Os₂Al₃-type Ru₂Al₃(110) + 1 adsorbed Cl atom per cell, 155 Å² surface cell by r²SCAN -> average interfacial Al-Cl bond length (added atoms to substrate) 2.42 Å, average interfacial Ru-Cl bond length (added atoms to substrate) 2.51 Å
atomic chlorine on the aluminum-terminated (001) facet of the CuAl₂ θ phase (one adatom per cell), 144 Å² surface cell by r²SCAN -> average interfacial Al-Cl bond length (added atoms to substrate) 2.35 Å
atomic chlorine on the aluminum-terminated (100) facet of NiAl in the CsCl structure (one adatom per cell), 131 Å² surface cell by r²SCAN -> average interfacial Al-Cl bond length (added atoms to substrate) 2.17 Å
Al-terminated C2/m CuAl(001) with one adsorbed Cl atom per cell, cut with its top layer 0.22 Å above the next (Al) layer, termination variant 1, 146 Å² surface cell, cell with β = 125° by r²SCAN (remark: the bare face reconstructs in this cell) -> average interfacial Al-Cl bond length (added atoms to substrate) 2.15 Å